Crystal, Space group, System, Theory, Result
barium gallium nitride Ba3GaN3, #176, "(0001) slab, d_slab = 5.7 Å", GGA-PBEsol, ⟨dNN⟩ 2.216 Å; distance between the top and bottom atomic planes of the slab 2.861 Å; separation of the closest pair of atoms 1.917 Å
hafnium tantalum carbide Hf2TaC3, #12, "(100) slab, d_slab = 6.8 Å", GGA-PBEsol, ⟨dNN⟩ 2.200 Å; distance between the top and bottom atomic planes of the slab 4.653 Å; separation of the closest pair of atoms 2.101 Å
MgZnSe2, P3m1, "(11-20) surface, 8.3 Å film", r²SCAN, ⟨dNN⟩ 2.437 Å; distance between the top and bottom atomic planes of the slab 6.649 Å; separation of the closest pair of atoms 2.368 Å
intermetallic CoNiAl2(110), #123, d_slab = 8.0 Å, GGA-PBEsol, ⟨dNN⟩ 2.417 Å; distance between the top and bottom atomic planes of the slab 6.204 Å; separation of the closest pair of atoms 2.373 Å
chalcopyrite CuInSe2(110), -, d_slab = 8.3 Å, GGA-PBE, ⟨dNN⟩ 2.440 Å; distance between the top and bottom atomic planes of the slab 6.727 Å; separation of the closest pair of atoms 2.338 Å
face-centered cubic Zn(001), -, d_slab = 3.8 Å, GGA-PBEsol, ⟨dNN⟩ 2.703 Å; distance between the top and bottom atomic planes of the slab 1.951 Å; separation of the closest pair of atoms 2.703 Å
niobium oxide Nb2O5, #59, "(010) slab, d_slab = 6.4 Å", r²SCAN, ⟨dNN⟩ 1.863 Å; distance between the top and bottom atomic planes of the slab 4.599 Å; separation of the closest pair of atoms 1.805 Å
rhombohedral CdSnO3(0001), -, d_slab = 15.0 Å, GGA-PBEsol, ⟨dNN⟩ 2.090 Å; distance between the top and bottom atomic planes of the slab 12.96 Å; separation of the closest pair of atoms 2.044 Å
titanium oxide TiO2, -, "(100)-oriented film, about 9 Å thick, with tellurium in place of the outermost oxygen", GGA-PBE, ⟨dNN⟩ 2.048 Å; thickness between the outermost atoms 10.98 Å; substituent–host NN distance in the slab 2.762 Å
PtCoOSe(11-20), #160, d_slab = 4.6 Å, GGA-PBEsol, ⟨dNN⟩ 1.995 Å; distance between the top and bottom atomic planes of the slab 3.664 Å; separation of the closest pair of atoms 1.848 Å
SrPtIn2, Cmcm, "(001) surface, 3.9 Å film", GGA-PBEsol, ⟨dNN⟩ 2.824 Å; distance between the top and bottom atomic planes of the slab 3.058 Å; separation of the closest pair of atoms 2.772 Å
ordered Mg0.25Zn0.75O(11-20), #156, d_slab = 6.5 Å, GGA-PBEsol, ⟨dNN⟩ 1.905 Å; distance between the top and bottom atomic planes of the slab 4.950 Å; separation of the closest pair of atoms 1.857 Å